Within DFT (PBEsol), neutral interstitial helium (He_i) in CaLaGaSi (Amm2) (relative to the pure elements, supercell of 28 atoms) is found to have a defect formation enthalpy ΔHf of 0.95 eV.

Within hybrid DFT (HSE06), an iodine dopant on a selenium site (I_Se) (site 1 of 7) in a sheet of In2Ga6Se7S (substitution level 1/14) is found to have a calculated largest energy gap near the Fermi level of 1.802 eV and a calculated energy gap between occupied and unoccupied states of 0.000 eV.

Within HSEsol, a sheet of gray As (R-3m) (2 layers) is found to have a CBM depth below vacuum of 3.99 eV.

NiPtBi2(11-20) surface (P-3m1) (4.3 Å thin film) was studied in DFT (PBEsol), where its surface energy per unit area equals 0.62 J m⁻².

A platinum dopant on an aluminum site (Pt_Al) in Mo3Al2C (P4132) (with 6.25% platinum) was studied in DFT (r2SCAN) (remark: doubtful: the cells may differ in a second way, such as a distortion that only some of them made, so their differences needn't come from the stated change), where its cell parameter a equals 6.857 Å, its mean dopant–neighbour distance over the 12 closest atoms equals 2.812 Å and its relative change in mean atomic volume equals 0.188 %.

Ag2CuIn4 (C2/m) was studied in hybrid DFT (HSE06) (remark: doubtful: it includes the strain energy of another functional's geometry), where its formation energy from the elements equals -0.03 eV per atom.

Within DFT (LDA), a neutral Te vacancy (next to 4 Zn) in CdHg3Zn4Te8 (Pmm2) (32-atom cell, from the pure elements) (remark: doubtful: it includes the strain energy of another functional's geometry) is found to have a defect formation enthalpy ΔHf of 3.47 eV.

Within DFT (PBEsol), antifluorite lithium oxide(311) surface (13.8 Å thin film) is found to have an ionization energy of 4.22 eV.

Within OFR2, a chlorine dopant on a selenium site (Cl_Se) (site 2 of 2) in Sn6Sb2TeSe3 (P-1) (substitution level 1/9) (remark: doubtful: the cells may differ in a second way, such as a distortion that only some of them made, so their differences needn't come from the stated change) is found to have a density of states N(E) averaged over approximately EF ± 0.4 eV of 0.373 states/eV per atom.

Within DFT (PBEsol), chromium diphosphide (CrP2) (C2/m) is found to have a density of states N(E) averaged over approximately EF ± 0.2 eV of 0.225 states/eV per atom.

Within MS-PBEl, a neutral indium antisite on the arsenic site (In_As) in InAlAsSb (Pmmn) (relative to the pure elements, supercell of 32 atoms) (remark: doubtful: it includes the strain energy of another functional's geometry) is found to have a defect formation enthalpy ΔHf of 0.19 eV.

Fe2Co2Ni(11-20) surface (R3m) (7.4 Å thin film) was studied in hybrid DFT (HSE06), where its net spin moment equals 2.24 μB per atom.

Within hybrid DFT (HSE06), Cs4CuBr3 (Cmmm) is found to have a calculated band gap Eg of 2.75 eV.

Pt4Se3S (P-1) was studied in PET-OMat-S (machine-learned potential), where its isotropic shear modulus μ (Hill approximation) equals 38.02 GPa, its aggregate Young's modulus Y (VRH) equals 103.4 GPa, its highest phonon frequency at q = 0 for the cell used in the calculation equals 372.7 cm^-1, its mixing energy relative to PtS and PtSe in the P42/m structure equals 2.161 meV/atom, its νH equals 0.360 and its speed of sound (longitudinal, polycrystalline) equals 3.956 km/s.

Sc2HfRu3 (P-3m1) was studied in DFT (PBEsol), where its density of states N(E) averaged over approximately EF ± 0.4 eV equals 0.677 states/eV per atom.

Ni3Fe(100) surface (P4/nmm) (6.1 Å thin film) was studied in SOGGA (remark: doubtful: it includes the strain energy of another functional's geometry), where its surface energy per unit area equals 2.87 J m⁻².

Within MACE-MPA-0 (machine-learned potential), a zirconium dopant on a tantalum site (Zr_Ta) in TaNbMo2C2 (P3m1) (substitution level 1/4) is found to have a substitution energy E_sub of 0.02 eV.

A selenium dopant on a sulfur site (Se_S) in Hg2STe (I-42d) (substitution level 1/8) was studied in hybrid DFT (HSE06), where its calculated energy gap between occupied and unoccupied states equals 0.000 eV.

Within hybrid DFT (HSE06), LaPbO (P4/nmm) is found to have a volume per atom of 24.1 Å3/atom.

The neutral scandium vacancy (V_Sc) (6-fold site) in Sc3AlO6 (C2/m) (periodic cell with 40 atoms) was studied in vdW-DF2, where its calculated largest energy gap near the Fermi level equals 3.324 eV and its calculated energy gap between occupied and unoccupied states equals 0.000 eV.

Mo4Al3SiGe4 (Imm2) was studied in PET-MAD-S 1.6 (machine-learned potential), where its volume per atom equals 14.7 Å3/atom.

A neutral B vacancy in AlBN2 (P3m1) (36-atom cell) was studied in PBE0 (remark: doubtful: the moment doesn't fit the electron count, so bands are partly filled on this k-mesh), where its calculated largest energy gap near the Fermi level equals 3.963 eV, its calculated energy gap between occupied and unoccupied states equals 0.000 eV, its net μ_spin per cell equals 1.5 Bohr magnetons and its maximum spin magnetic moment on a single atom equals 0.326 Bohr magnetons.

Within hybrid DFT (HSE06), S substituting for I (next to 2 Ca and 1 Sr) in a sheet of Sr2CaI6 (1 in 18) is found to have a calculated largest energy gap near the Fermi level of 2.891 eV, a calculated energy gap between occupied and unoccupied states of 2.147 eV, a net μ_spin per cell of 1 Bohr magnetons and a maximum spin magnetic moment on a single atom of 0.618 Bohr magnetons.

Within DFT (PBEsol), Cs2SnZn2Te4(010) surface (C2/m) (9.0 Å thin film) is found to have a calculated lowest direct bandgap of 1.066 eV.